Calculated properties

SnGe3Se3Te [Amm2], +2% biaxial strain in the (100) plane, other dimensions held by LDA => absorption edge at α = 10 μm⁻¹ 0.816 eV, reflectivity R(λ = 589 nm) 70.82 %, n at 589 nm 4.106, absorption index k at 589 nm 5.496, n at 193 nm 1.134, absorption index k at 193 nm 2.010
monoclinic barium calcium aluminum oxide (BaCaAl4O8) [Pm] by PBEsol => absorption edge at α = 10 μm⁻¹ 5.246 eV, reflectivity R(λ = 589 nm) 9.972 %, n at 589 nm 1.923, absorption index k at 589 nm 0.000, n at 193 nm 2.278, absorption index k at 193 nm 0.339
triclinic InSeO3H [P-1] by PBEsol => absorption edge at α = 10 μm⁻¹ 3.401 eV, reflectivity R(λ = 589 nm) 15.95 %, n at 589 nm 2.330, absorption index k at 589 nm 0.000, n at 193 nm 1.997, absorption index k at 193 nm 1.332
trigonal sodium gallium tungsten oxide (NaGaW2O8) [P-3m1] by DD-r2SCANH => absorption edge at α = 10 μm⁻¹ 8.088 eV, reflectivity R(λ = 589 nm) 7.526 %, n at 589 nm 1.756, absorption index k at 589 nm 0.000, n at 193 nm 2.018, absorption index k at 193 nm 0.000
AgSnTlS3 [Cmcm], +1.6% biaxial strain in the (001) plane by r2SCAN => absorption edge at α = 10 μm⁻¹ 1.752 eV, reflectivity R(λ = 589 nm) 34.96 %, n at 589 nm 3.809, n at 193 nm 1.429, absorption index k at 193 nm 1.593
In2S3 [R-3m] by HSE06+D3 => absorption edge at α = 10 μm⁻¹ 3.379 eV, reflectivity R(λ = 589 nm) 21.75 %, n at 589 nm 2.743, absorption index k at 589 nm 0.111, n at 193 nm 2.445, absorption index k at 193 nm 2.035; vs measured: In2S3 (γ, P-3m1): refractive index = 2.84 (300 K, Sb-doped)
orthorhombic rubidium aluminum sulfide (RbAlS2) [Ama2] by r2SCAN0 => absorption edge at α = 10 μm⁻¹ 6.246 eV, reflectivity R(λ = 589 nm) 7.852 %, n at 589 nm 1.779, absorption index k at 589 nm 0.000, n at 193 nm 2.394, absorption index k at 193 nm 0.235
beta-BeO by r2SCAN => absorption edge at α = 10 μm⁻¹ 8.777 eV, reflectivity R(λ = 589 nm) 6.315 %, n at 589 nm 1.671, absorption index k at 589 nm 0.000, n at 193 nm 1.798, absorption index k at 193 nm 0.000; vs measured: BeO (P63mc): refractive index = 1.724 (at 589 nm)